Computed values

| Crystal | Case | Theory | Remark | Result |
|---|---|---|---|---|
| α-cristobalite SiO2(101) with 4.9 OCH3 per nm² | surface C atom (bonded to 3 H, and to C of the adsorbate; 0.2 Å above the adsorbate-free surface's top heavy atom) beside reacted CO (turned into C2H3O (with CH3 from the slab, on O)), coverage 0.61 per nm² | r2SCAN ΔSCF on r2SCAN+rVV10 geometries | its lab check passed, but had no case like this; other products may be lower | E_B(C 1s) (adsorbate-free surface E_vac = 0, calibrated to one experimental line) 289.89 eV |
| F/AlN(0001) at θ = 0.75 F per surface Al | C atom (bonded to 3 H and N; C-N 1.52 Å) of intact adsorbed SiMe3(NMe2), surface coverage 1.00 nm⁻² | PBEsol ΔSCF on r2SCAN+rVV10 geometries | its lab check passed, but had no case like this; the slab has an unscreened polarization field; the slab's own field lowers the top's lines by roughly 0.55 eV against the substrate's; a bond of the surface opens | E_B(C 1s) (adsorbate-free surface E_vac = 0, calibrated to one experimental line) 290.89 eV |
| (0001) face of wurtzite-structure ZnO after hydroxylation, carrying 5.6 OH bridges per nm² | C atom (in C6H16NSi; bonded to H, N and 2 C; one of 2 alike) of reacted SiH3(NiPr2) (split into C6H16NSi (on O) and H (on Zn)), surface coverage 0.92 nm⁻² | HSE06 ΔSCF on r2SCAN+rVV10 geometries | its lab check passed, but had no case like this; the slab has an unscreened polarization field; the slab's own field lowers the top's lines by roughly 0.2 eV against the substrate's; other products may be lower | E_B(C 1s) (adsorbate-free surface E_vac = 0, calibrated to one experimental line) 289.47 eV |
| clean C54-TiSi2(001) slab | C atom (bonded to 3 H and N; one of 8 alike) of intact adsorbed Ta(NMe2)5, surface coverage 0.64 nm⁻² | RPBE ΔSCF on r2SCAN+rVV10 geometries | its lab check passed, but had no case like this; the thin slab distorts; the surface is metastable, as it has a lower form; at best metastable, as a reacted form is lower; the hole is probably overscreened in this small cell | C 1s BE (vs. E_F, one-point calibration to experiment) 285.77 eV |